According to r²SCAN+U, MnPtGeO6 (P-31c) has a log moment slope with log volume of 2.72 and a hydrostatic bulk modulus of 170 GPa. At the DFT-HSE06 level, TlCdAsCl6 (P312) shows a calculated least direct gap of 3.92 eV, a calculated band gap with spin-orbit coupling of 3.51 eV and a calculated least direct gap with spin-orbit coupling of 3.84 eV. At the r²SCAN+U+rVV10 level, InTi2Cl8 (C2/m) shows an energy above hull of 181 meV/atom and a density of 2.48 g/cm³. According to r²SCAN+U, Na2NiAlO4 (P2/m) has a volume of 9.6 Å³/atom. According to DFT-r2SCAN, LaFe9Si4 (I4/mcm) has a states at the Fermi level per eV per atom of its element (La 5d) of 0.71, a states at the Fermi level per eV per atom of its element (La 4f) of 0.11, a states at the Fermi level per eV per atom of its element (Fe 3d) of 0.67 and a states at the Fermi level per eV per atom of its element (Si 3p) of 0.41. At the DFT-r2SCAN level, AgHgPuO5 (C2/c) shows an energy above hull of 62 meV/atom, a cohesive energy of 4.02 eV/atom, a density of 7.87 g/cm³ and a formation energy with spin-orbit coupling of -1.488 eV/atom. According to DFT-r2SCAN, Ba4PdTaO8 (Cmmm) has a mean Bader charge (Ba) of 1.56 e, a mean Bader charge (Pd) of 1.25 e, a mean Bader charge (Ta) of 2.92 e and a mean Bader charge (O) of -1.30 e. According to DFT-r2SCAN, LaCrO4F (C2/m) has an electrons per atom (filled shells, O 2p) of 4.6, a band centre from the valence band top (filled shells, O 2p) of -1.97 eV, an electrons per atom (filled shells, F 2p) of 5.5 and a band centre from the valence band top (filled shells, F 2p) of -1.97 eV. According to DFT-r2SCAN, Ca4Au3Bi (I4/mmm) has a colour CIELAB (L*) of 84, a colour CIELAB (a*) of -1, a colour CIELAB (b*) of 11 and a colour CIELAB (C*) of 11. According to DFT-r2SCAN, Ra2Cd(PO4)(P2O7) (Imm2) has a volume of 14.8 Å³/atom. At the DFT-r2SCAN level, CaNi4Ga6 (P-6m2) shows a permittivity at 633 nm (ε1) of -10 and a permittivity at 633 nm (ε2) of 19. At the DFT-r2SCAN level, Ti2TaBi (P4/mmm) shows a shear modulus of 67.9 GPa, a Young's modulus of 174 GPa, a Poisson ratio of 0.28, a density of 10.7 g/cm³, a hydrostatic bulk modulus of 131 GPa and a universal anisotropy index of 0.09. According to DFT-r2SCAN, V4MoMn3 (P4/mmm) has a formation energy of -0.18 eV/atom. At the DFT-r2SCAN level, Ca2PdPt4Sn3 (P-4m2) shows an absorption of a small sphere in water (400 to 700 nm) of 24 μm²/μm³ and an absorption of a small sphere in water (700 to 1350 nm) of 5.7 μm²/μm³. According to DFT-HSE06, U(P2S6)2 (I4_1/a) has a calculated least direct gap of 2.63 eV. According to DFT-r2SCAN, Y2Cu2Al (P4/mbm) has an interband ε2 (3 eV) of 10 and an interband ε2 (5 eV) of 5.9. According to r²SCAN shifted to the HSE06 gap + SOC, RbPo (Pbam) has a refractive index at 589 nm (along a) of 2.26, a refractive index at 589 nm (along b) of 1.99 and a refractive index at 589 nm (along c) of 2.28. According to DFT-r2SCAN, NiPt3 (Pmm2) has a states at Fermi level with spin-orbit coupling of 1.06 per eV per atom and a cohesive energy with spin-orbit coupling of 5.00 eV/atom. At the DFT-r2SCAN level, CsRb2PdF6 (P2_1/c) shows a mean Bader charge (Cs) of 0.93 e, a mean Bader charge (Rb) of 0.91 e, a mean Bader charge (Pd) of 1.59 e and a mean Bader charge (F) of -0.72 e. According to DFT-r2SCAN, La2Sc2Ge2C (I4/mmm) has an interband ε2 (3 eV) of 10 and an interband ε2 (5 eV) of 8.7. According to r²SCAN+rVV10, Cu2Mg2(PO4)2(OH)2·5H2O (C2/c) has a bulk modulus of 74 GPa. According to DFT-r2SCAN, Y5AgGa2 (I4/mcm) has a nearest neighbours (Ga–Ga) of 2.59 Å, a nearest neighbours (Y–Ga) of 3.01 Å and a nearest neighbours (Y–Ag) of 3.20 Å. According to DFT-r2SCAN, Mg3ScS4 (I4/mmm) has a states at the Fermi level of 0.31 per eV per atom. According to r²SCAN+rVV10, Ruddlesden–Popper Cs3Cd2Cl7 has a mean Bader basin volume (Cs) of 37.5 Å³, a mean Bader basin volume (Cd) of 15.4 Å³ and a mean Bader basin volume (Cl) of 31.3 Å³. According to r²SCAN+rVV10, ordered Mn2In2Se2.5S2.5 (Cm) has a gap slope with pressure of 23.1 meV/GPa, a calculated gap slope with log volume of -0.89 eV, a calculated least direct gap slope with log volume of -0.90 eV, a log moment slope with log volume of 0.08 and a hydrostatic bulk modulus of 38.4 GPa. According to DFT-r2SCAN, Mg5In4Ga2 (Pbam) has a field gradient Vzz (Ga) of 3.14 ×10²¹ V/m², a field gradient's asymmetry (Ga) of 0.72, a quadrupole coupling size (Ga) of 13.0 MHz and a highest NQR line (Ga) of 7.03 MHz. At the DFT-r2SCAN level, Ta3Mn2Fe (P4/mmm) shows a mean Bader basin volume (Ta) of 14.5 Å³, a mean Bader basin volume (Mn) of 13.7 Å³ and a mean Bader basin volume (Fe) of 14.0 Å³. At the DFT-r2SCAN level, PbTiSiO5 (C2/c) shows a field gradient Vzz (Pb) of 22.1 ×10²¹ V/m², a field gradient's asymmetry (Pb) of 0.88, a field gradient Vzz (Ti) of -9.06 ×10²¹ V/m², a field gradient's asymmetry (Ti) of 0.41, a quadrupole coupling size (Ti) of 54.1 MHz and a highest NQR line (Ti) of 11.4 MHz. At the r²SCAN + SOC level, Sr3Te2S (I4/mmm) shows a r2SCAN gap with the coupling of 1.88 eV. According to DFT-r2SCAN, Ca2PtGeSi2 (Fmmm) has a mean Bader charge (Ca) of 1.44 e, a mean Bader charge (Pt) of -1.80 e, a mean Bader charge (Ge) of -0.72 e and a mean Bader charge (Si) of -0.18 e. At the DFT-r2SCAN level, Ca4Ag3Si (R-3m) shows a reflectance (450 nm) of 40 %, a reflectance (550 nm) of 57 %, a reflectance (633 nm) of 68 % and a reflectance (650 nm) of 69 %. According to DFT-r2SCAN, Ni14RhGa (Amm2) has a site moments (Rh) of 0.49 μB.